Simulation summary

Calculations on the neutral sulfur vacancy in AuNaS (P63/mmc) (24-site supercell, all Δμ = 0 relative to the elemental phases) with LDA (remark: doubtful: it includes the strain energy of another functional's geometry) yield an E_form of 2.61 eV.
With r2SCAN, we obtain for neutral palladium on the yttrium site in Al3Pd4Y (R-3m) (32-site supercell, all Δμ = 0 relative to the elemental phases) an E_form of 2.39 eV.
With HSE06, we obtain for Cr substituting for Mn in NaMnO4 (P21/c) (1 in 4) a computed largest spacing between adjacent energy levels near the Fermi level of 2.449 eV, a computed gap between the highest occupied and lowest unoccupied levels of 2.449 eV, a net μ_spin per cell of 1 Bohr magnetons and a maximum spin magnetic moment on a single atom of 0.680 Bohr magnetons.
With rev-vdW-DF2, we obtain for a (110) slab of AuMgBa2 (P4/mmm) (d_slab = 8.5 Å) a work function Φ of 2.71 eV.
With HSEsol, we obtain for Ba2GeAs2 (P21/c) a computed bandgap of 0.91 eV.
Calculations on Zr3Hf5N8 (P2/m) with SevenNet-l3i5 (machine-learned potential) yield a G_VRH of 123.4 GPa, an isotropic Young's modulus in the Voigt–Reuss–Hill (VRH) scheme of 318.6 GPa and a ν (Hill average) of 0.291.
With PBEsol, we obtain for the neutral ruthenium vacancy in RuYP (P-62m) (27-site supercell) a density of states N(E) averaged over approximately EF ± 0.4 eV of 0.355 states/eV per atom.
With PBEsol, we obtain for substitutional bismuth on the silicon site in NiSi (Pmmn) (1-in-16 replacement) a density of states N(E) averaged over approximately EF ± 0.4 eV of 0.355 states/eV per atom.
Calculations on substitutional germanium on the gallium site (next to 3 As and 1 Sb) in Ga4InAs3Sb2 (R3m) (1-in-12 replacement) with r2SCAN yield a density of states N(E) averaged over approximately EF ± 0.4 eV of 0.098 states/eV per atom.
Calculations on a (010) slab of In4Sr3Ge2 (C2/m) (d_slab = 9.2 Å) with r2SCAN yield a specific surface energy of 0.74 J/m².
Calculations on the neutral phosphorus vacancy (site 1 of 3) in In3P2As (C2) (36-site supercell) with r2SCAN yield an average outward movement of the atoms coordinating the defect site of -0.273 Å and a displacement d_max of the most displaced host atom of 0.418 Å.
Calculations on Ga substituting for Sn in Sn2Nb2O7 (C2/m) (25% Ga) with revPBE0 (remark: doubtful: differences from other cells or methods may come from unequal k-meshes, smearings or other settings) yield a maximum spin magnetic moment on a single atom of 0.425 Bohr magnetons.